compound	space group	theory	remark	energy of mixing from Sc5Ag4Si and Sc5Ag4Sn in the P4/mmm structure [meV/atom]
tetragonal Sc₁₀Ag₈SnSi	I4/mmm	vdW-DF3-opt2	doubtful: it includes the strain energy of another functional's geometry	10.96